Calculated properties

near-interface Si dangling bond (N3 backbonds) + NH₂, Si₃N₄ on polar GaN, 1.0 Å inside the a-Si₃N₄ layer, measured from interface 2 with the N-face (0001̄) of GaN by hybrid DFT (HSE06) (remark: one site in one model; the site was built around H, so may be tight; a lower structure may be missing; not checked against measurements) -> reaction energy for passivation exchanging atoms with gas-phase N₂ and H₂, Fermi level at mid-gap of GaN, exothermic negative -1.32 eV, passivation reaction energy (negative if exothermic) from NH₃, releasing 1/2 H₂, Fermi level at mid-gap of GaN -0.20 eV
CdTe (F-43m) with Cu on 6.25% of the Cd sites (9.0×10²⁰ cm⁻³), periodic array of neutral dopants, at the undoped r2SCAN+rVV10 lattice, no spin-orbit coupling by HSE06 on r2SCAN geometries (remark: this method missed its lab check) -> theoretical energy gap change due to doping, between the band edges of host character -0.118 eV
Al₂Au (space group Fm3̄m, #225) by RPBE on rescaled r2SCAN geometries (remark: not checked against measurements) -> area-normalised bulk conductance in the ballistic limit ([110] direction, 300 K) 0.698 ×10¹⁵ S/m²
uncovered (0001) face of ruthenium, surface Ru atom (bonded to 9 Ru, and to C of the adsorbate; level with the adsorbate-free surface's top heavy atom; one of 9 alike) beside the adsorbed product of the step AlMe2* → AlMe* + Me* (earlier: AlMe3 monomer dissociates at its bond to Me), coverage 0.99 × 10¹⁴ cm⁻² by r2SCAN+rVV10 (remark: one Me had left the Al atom beforehand, which the equation doesn't show; the product may have lower forms) -> min. Ru-Ru bond distance 2.58 Å, max. Ru-Ru bond distance 2.75 Å, Ru–C(ads) bond length 2.29 Å
substitutional Mn on the Ni site at the Σ5(210)[001] symmetric tilt grain boundary of CsCl-type NiAl, 5.45 solutes per nm² of boundary by r2SCAN + Landauer transport (remark: this method missed its lab check on pure metals' clean boundaries; the solute changed the boundary's structure; what a magnetic solute adds depends strongly on the functional; may not be converged) -> RA_doped − RA_clean 0.172 fΩ m², resistance–area product (RA) 0.990 fΩ m², average reflection probability R 50.2 %, areal Landauer conductance 0.5068 ×10¹⁵ S/m²
Cu-segregated Mo(110)/wz-AlN(0001̄) coincidence interface, N-terminated, 1 solute per 0.84 nm², 6:5 surface unit cell match, twist angle 19.5°, AlN strain 1.4% and -0.6% by DFT (r2SCAN) (remark: this method missed its lab check; an idealized interface, with no sites tried inside the AlN; includes a transfer of charge that parted faces wouldn't have) -> Rice-Wang change in work of separation per solute atom, solute on the AlN fracture surface (negative if embrittling) -0.36 eV, segregation-induced change in W_sep per unit area (solute staying on the AlN fracture surface) -0.07 J/m2
Al₂Pt (space group Fm3̄m, #225), Bᵢ center, most stable site, B replaces Pt and kicks it off its lattice site, B bonded to 8 Al, displaced Pt off-lattice by DFT (r2SCAN) -> shortest B-Al interatomic distance 2.34 Å, B offset from the closest perfect-lattice Pt position (a vacancy) 0.22 Å
uncovered (111) face of copper, band of the bend of CH bonded to two C (mixed with the C-C stretch of CH bonded to two C; bend of CH bonded to two C and Cu; the 4th highest in wavenumber of 8 such; one mode per cell) at the reacting site after the step aniline → NHPh* + H* (aniline dissociates at a bond to H), simulation cell of 0.9 nm² by r2SCAN+rVV10 (remark: not checked against measurements; the product may have lower forms) -> surface-normal component of the infrared intensity per cell 0.0 km/mol
a-Ga-Zn-O (cation ratio Ga:Zn = 1:1), O atom (bonded to 2 Ga and 2 Zn; 2.79 Å from the defect) at an O vacancy holding two H (charge 0; as two H on metals; the missing O was bonded to 2 Ga and 1 Zn; nearest metals Ga at 1.8 Å, Ga at 2.1 Å, Zn at 2.1 Å, Ga at 3.5 Å and Zn at 3.7 Å) by DFT (r2SCAN) (remark: not checked against measurements; a learned potential made the glass; with the core hole its sign may differ) -> ΔEB(O 1s, initial state) with respect to the pristine-film O average 0.51 eV, initial-state chemical shift of the O 1s XPS binding energy from the same atom's defect-free value -0.04 eV
Pt2Al3 (space group P-3m1), free-standing 0.65 nm diameter [10-10] nanowire, 15 atoms per repeat, as Al9Pt6 by PBEsol on rescaled r2SCAN geometries (remark: not checked against measurements; partly reconstructed from the ideal cut) -> excess energy with respect to bulk at 0 K 1.098 eV atom⁻¹, excess energy normalized by the nominal surface area at 0 K 1.79 J/m2
transformation of Hf(OH)₃(NHHf(OH)₃) into Hf(OH)₃(NH₂) and HfF(OH)₃ by reaction with HF under aqueous conditions, 1 molar in pure water, molecules treated as undissociated, explicit solvent omitted by r2SCAN-D4/SMD//B3LYP-D4 (remark: checked against only a few measurements; the continuum hydrates HF too weakly) -> Gibbs free energy change for the reaction at 25 °C -119.6 kJ mol⁻¹
2×1-reconstructed Si(001) with rebonded SB steps, otherwise Cl-terminated, reaction H* + H* → H2(g) (recombinative desorption) at two neighbouring rebonded atoms at a step's foot (Si-H and Ge-H), surface supercell of 4.73 nm² by rev-vdW-DF2//r2SCAN+rVV10 (remark: not checked against measurements) -> ΔE to the non-interacting products (reaction energy) 1.89 eV, E_rxn, adsorbed final state, no desorption 1.79 eV, desorption energy of the gas-phase product 0.10 eV
TiZrPb₂O₆ (space group R3m, #160), Pd_Pb center, 3a site, CN = 9 (O), d_avg = 2.77 Å by r2SCAN with HSE06 band edges (remark: a lower state may be missing; a charge may not be stable; such peaks were too low in GaN) -> photoluminescence peak energy for radiative recombination of a valence-band hole with the defect in charge state -1 1.18 eV
MoSi2 (space group I4/mmm), dissolved Fe, rich limits set by the pure elements or spontaneous vacancies, ignoring other compounds by optB86b-vdW on r2SCAN geometries (remark: the same calculation in r2SCAN missed its lab check; may not be converged with the cell's size; this route is in doubt) -> equilibrium activation energy for diffusion by the Mo vacancy mechanism, relative to its most stable site (Mo-rich limit) 9.36 eV, equilibrium activation energy Q for diffusion via Mo vacancies in the Si-rich limit, measured from its lowest-energy site 7.94 eV
interstitial O near the a-Al₂O₃/a-SiO₂ interface, interface 1, 3.4 Å into a-Al₂O₃, charge +1: bonded to 1 O + 1 Si, charge -2: bonded to 2 Si by HISS (remark: one site in one model; includes a wider rearrangement of the stack; the defect moves or rebonds away from this site; not converged with the cell's size; an unsure charge correction; the same calculation in HSE06 missed its lab check) -> Et − Ev (0/-2), a-Al₂O₃ 2.16 eV
amorphous In-Zn oxide (In:Zn = 2:1), O atom (bonded to 3 In and 1 Zn at 2.05 to 2.57 Å), defect-free, quenched sample 4 by LAK on r2SCAN geometries (remark: such values missed their lab check; a learned potential made the glass) -> NQCC C_Q for ¹⁷O -2.99 MHz
the gas-phase dissociative electron attachment e⁻ + Sb(OEt)3 → Sb(OEt)2⁻ + OEt by CCSD(T)//ωB97X-D3(BJ) (remark: not checked against measurements; a structure keeps a stray imaginary mode) -> thermodynamic threshold (T = 0 K) 2.11 eV
AlNb₃ (space group Pm3̄n, #223), substrate-free layer, 0.49 nm thick, parallel to the (111) plane, 7 atomic layers, Al-terminated on both sides, T = 300 K, transport along [12̄1] by PBEsol on rescaled r2SCAN geometries (remark: not checked against measurements; very sensitive to the Fermi level) -> width-normalised ballistic conductance for a chemical potential shift of -0.2 eV 3.95 G₀/nm, width-normalised ballistic conductance for a chemical potential shift of -0.1 eV 4.21 G₀/nm, width-normalised ballistic conductance for a chemical potential shift of +0.1 eV 2.20 G₀/nm, width-normalised ballistic conductance for a chemical potential shift of +0.2 eV 2.62 G₀/nm
wurtzite AlN (space group P6₃mc, #186), Ti_Al-Y_Al pair, charge 0, spin 1/2, about Cs symmetry, nucleus: Al with 4 N at 1.87 to 1.91 Å, 2.95 Å from the atom with the most spin, mean of 2 alike by hybrid DFT (HSE06) (remark: the isotropic part lacks core polarization) -> ²⁷Al isotropic hyperfine coupling constant 2.80 MHz, b(²⁷Al) = (A∥ − A_iso)/2 0.59 MHz
SiO₂(101) (α-cristobalite, 4.9 single silanols/nm²), loss peak (mostly the antisymmetric Si-O stretch of O bonded to two Si) in the infrared difference spectrum (after less before, reacting groups only, field normal to the surface, 20 cm-1 line width) of the step O-SiMe3* + AlCl3 → O-AlCl2* + SiMe3Cl (earlier: SiMe3(NMe2) binds at O-H and loses NMe2 as HNMe2), simulation cell of 1.6 nm² by r2SCAN+rVV10 (remark: such values missed their lab check in r2SCAN+rVV10; the product may have lower forms) -> wave number (harmonic) 1086 1/cm
amorphous In-Ga oxide (In:Ga = 1:5), Ga atom (bonded to 5 O; 3.60 Å from the defect) at an O vacancy holding one H (charge -1; as H on metal; the missing O was bonded to 3 Ga; nearest metals Ga at 1.6 Å, Ga at 1.8 Å, Ga at 2.5 Å, Ga at 3.4 Å and Ga at 3.6 Å) by DFT (r2SCAN) (remark: not checked against measurements; a learned potential made the glass; metals trap two of the electrons, and in HSE06 such forms are almost never as stable as charge +1; without the cell's charged background, about 0.2 eV higher per unit of positive charge; with the core hole its sign may differ) -> ΔEB(Ga 1s, initial state) with respect to the pristine-film Ga average 0.03 eV, initial-state chemical shift of the Ga 1s XPS binding energy from the same atom's defect-free value -0.21 eV
perovskite BaZrO₃ with 1 Al substituting for Zr and 1 H interstitial per 8 formula units, zero-stress geometry in P1, lowest-energy atomic arrangement found, axes chosen so that apc ≤ bpc ≤ cpc by DFT-PBEsol (remark: not checked against measurements; functionals disagree on whether it's polar; the cell is polar, so this may be a frozen ferroelectric's response; includes local shifts around the defects) -> P_ion (formal charges) 2.0 μC/cm2
a-In-Zn-O (cation ratio In:Zn = 1:2), O atom (bonded to 1 In and 3 Zn at 1.96 to 2.06 Å), pristine, quenched model 4 by r2SCAN with semicore states (remark: such values missed their lab check; a learned potential made the glass; the sign means little, as η is near 1) -> NQCC C_Q for ¹⁷O -2.20 MHz
ferroelectric orthorhombic HfO₂, C_O-Si_Hf pair, charge -1, spin 1/2, on the O site with 4 Hf at a mean 2.18 Å, about C1 symmetry, nucleus: C with 1 Si at 1.86 Å and 3 Hf at 2.32 to 2.42 Å, part of the defect and with the most spin by hybrid DFT (HSE06) (remark: this charge is never the stable one; the electron may be partly the host's own) -> principal ¹³C hyperfine coupling constant of smallest magnitude -3.16 MHz, A(¹³C) principal value (second largest in magnitude) -5.23 MHz, A(¹³C) principal value (largest in magnitude) 180 MHz, core spin-polarisation contribution to the ¹³C Fermi contact term -71.2 MHz